DFT results

We ran DFT (r2SCAN) on AlCa2Si3 [Fmmm] and found that its magnetic moment is 0.00 μ_B/atom.
We ran PBEsol, of the electrons alone, at long wavelengths on O21P6SiTh2 [P-1] and found that its index of refraction (n) is 1.669 and its birefringence is 0.059.
When ClErO [R-3m] is calculated with r2SCAN+rVV10, the calculated density is 6.55 g/cm^3 and the energy above the lowest-energy combination of other phases is -113 meV/atom.
We ran r2SCAN+rVV10 on BaCuSn2 [Cmcm] and found that its calculated bandgap energy is 0.00 eV.